Calculated properties

We ran DD-PBE0 on oxygen vacancy occupied by one hydrogen atom in low-density amorphous InGaZnO4 (ρ = 5.24 g/cm³) (remark: a learned potential made the glass; not checked against measurements; some of its traps are shallow in r2SCAN, and may ionise in a larger cell) and found that its standard deviation over sites of the Fermi level at which charge states +1 and -1 have equal formation energy is 0.25 eV and its site-to-site variation (standard deviation) of the +1/-1 level, after any energetically favorable hop at each charge is 0.25 eV.